Computed values

pristine W(100), one impact of a neutral 15 eV He atom, incident along the normal, on a line that passes 1.87 Å from W at the top and 1.94 Å from W at the top, slab at 0 K, depths below the host's highest atom, negative above it; r2SCAN molecular dynamics (remark: one trajectory, not a mean); kinetic energy of the slab (at 79.4 fs) 0.38 eV
bare Pt(111), one impact of a neutral 6.8 eV Xe atom, incident at 45° from the normal, on a line that passes 1.61 Å from Pt at the top and 1.20 Å from Pt at the top, slab at 0 K, depths below the host's highest atom, negative above it; r2SCAN molecular dynamics (remark: one trajectory, not a mean); kinetic energy of the slab (at 108.4 fs) 0.31 eV; kinetic energy of the slab (at 133.7 fs) 0.86 eV; kinetic energy of the slab (at 187.5 fs) 0.98 eV; kinetic energy of the slab (at 239.9 fs) 0.82 eV; kinetic energy of the slab (at 316.7 fs) 1.01 eV; kinetic energy of the slab (at 368.3 fs) 1.39 eV
Si(100)-(2×1):Cl with one Cl per dimer Si atom, one impact of a neutral 15 eV Ar atom, incident along the normal, aimed at a point 0.1 Å from the highest atom, which is Cl, on a line that passes 0.10 Å from Cl 1.9 Å above the top and 0.67 Å from Si at the top, slab at 0 K, depths below the host's highest atom, negative above it; r2SCAN molecular dynamics (remark: one trajectory, not a mean); kinetic energy of the slab (at 1.3 fs) 0.00 eV; kinetic energy of the slab (at 8.9 fs) 0.00 eV; kinetic energy of the slab (at 16.6 fs) 0.02 eV; kinetic energy of the slab (at 25.1 fs) 0.91 eV; kinetic energy of the slab (at 29.6 fs) 3.31 eV; kinetic energy of the slab (at 62.1 fs) 9.75 eV
(0001) plane of graphite, one impact of a neutral 14 eV Ar atom, incident at 60° from the normal, on a line that passes 1.42 Å from C at the top and 1.17 Å from C at the top, slab at 0 K, depths below the host's highest atom, negative above it; r2SCAN molecular dynamics (remark: one trajectory, not a mean); kinetic energy of the slab (at 45.6 fs) 0.88 eV; kinetic energy of the slab (at 51.2 fs) 1.63 eV; kinetic energy of the slab (at 70.3 fs) 1.62 eV; kinetic energy of the slab (at 89.4 fs) 2.07 eV; kinetic energy of the slab (at 117.9 fs) 1.89 eV; kinetic energy of the slab (at 137 fs) 1.55 eV
pristine Cu(111), one impact of a neutral 5 eV Cl atom, incident along the normal, aimed at a point 0.1 Å from the highest Cu atom, on a line that passes 0.10 Å from Cu at the top and 1.36 Å from Cu 2.1 Å below the top, slab at 0 K, depths below the host's highest atom, negative above it; r2SCAN molecular dynamics (remark: the total energy wasn't well conserved; one trajectory, not a mean); kinetic energy of the slab (at 102.3 fs) 2.87 eV; kinetic energy of the slab (at 142.5 fs) 2.61 eV; kinetic energy of the slab (at 172.9 fs) 3.14 eV; kinetic energy of the slab (at 198.4 fs) 4.02 eV; kinetic energy of the slab (at 242.8 fs) 2.86 eV; kinetic energy of the slab (at 283 fs) 2.86 eV
clean (-111) surface of monoclinic HfO2, one impact of a neutral 5 eV F atom, incident along the normal, on a line that passes 0.80 Å from O 1.2 Å below the top and 1.59 Å from Hf 1.2 Å below the top, slab at 0 K, depths below the host's highest atom, negative above it; r2SCAN molecular dynamics (remark: the total energy wasn't well conserved; one trajectory, not a mean); kinetic energy of the slab (at 59.1 fs) 3.54 eV; kinetic energy of the slab (at 87.6 fs) 1.73 eV; kinetic energy of the slab (at 114.6 fs) 2.45 eV; kinetic energy of the slab (at 144.6 fs) 3.01 eV; kinetic energy of the slab (at 210.6 fs) 3.55 eV; kinetic energy of the slab (at 252.3 fs) 4.19 eV
structurally reorganized variant of NH2- and NH-bearing amorphous Si3N4, one impact of a neutral 25 eV Ar atom, incident along the normal, on a line that passes 1.32 Å from N 3.1 Å below the top and 1.86 Å from N 2.8 Å below the top, slab at 0 K, depths below the host's highest atom, negative above it; r2SCAN molecular dynamics (remark: one trajectory, not a mean; a learned potential made the glass); kinetic energy of the slab (at 35.3 fs) 6.09 eV; kinetic energy of the slab (at 53.1 fs) 9.29 eV; kinetic energy of the slab (at 82.7 fs) 9.46 eV; kinetic energy of the slab (at 112.5 fs) 7.49 eV; kinetic energy of the slab (at 143.8 fs) 7.91 eV; kinetic energy of the slab (at 175 fs) 7.06 eV
amorphous SiO2 with 1.4 free OH per nm², one impact of a neutral 35 eV Ar atom, incident along the normal, aimed at a point 0.1 Å from the highest Si atom, on a line that passes 1.28 Å from O at the top and 1.96 Å from H 0.1 Å above the top, slab at 0 K, depths below the host's highest atom, negative above it; r2SCAN molecular dynamics (remark: one trajectory, not a mean; a learned potential made the glass); kinetic energy of the slab (at 39.8 fs) 19.55 eV; kinetic energy of the slab (at 56.2 fs) 14.25 eV; kinetic energy of the slab (at 71 fs) 11.94 eV; kinetic energy of the slab (at 86 fs) 9.75 eV; kinetic energy of the slab (at 126.5 fs) 12.61 eV; kinetic energy of the slab (at 207.6 fs) 9.17 eV
(100) face of Si0.5Ge0.5 with a dimer reconstruction of 2×1 periodicity and one chemisorbed chlorine per dimer atom, one impact of a neutral 25 eV Ar atom, incident along the normal, aimed at a point 0.1 Å from the middle of the widest gap between the top atoms, on a line that passes 1.85 Å from Ge 1.2 Å below the top and 0.23 Å from Ge 2.5 Å below the top, slab at 0 K, depths below the host's highest atom, negative above it; r2SCAN molecular dynamics (remark: one trajectory, not a mean); kinetic energy of the slab (at 37.1 fs) 0.23 eV; kinetic energy of the slab (at 43.3 fs) 0.28 eV; kinetic energy of the slab (at 57.2 fs) 4.11 eV; kinetic energy of the slab (at 70.1 fs) 14.53 eV; kinetic energy of the slab (at 129.8 fs) 7.32 eV; kinetic energy of the slab (at 183.8 fs) 2.48 eV
pristine Mo(110), one impact of a neutral 25 eV Ar atom, incident along the normal, on a line that passes 0.87 Å from Mo at the top and 0.84 Å from Mo 2.1 Å below the top, slab at 0 K, depths below the host's highest atom, negative above it; r2SCAN molecular dynamics (remark: one trajectory, not a mean); kinetic energy of the slab (at 35.2 fs) 8.61 eV; kinetic energy of the slab (at 46.3 fs) 9.24 eV; kinetic energy of the slab (at 68.4 fs) 9.02 eV; kinetic energy of the slab (at 78.3 fs) 7.30 eV; kinetic energy of the slab (at 88 fs) 5.76 eV; kinetic energy of the slab (at 107.4 fs) 5.25 eV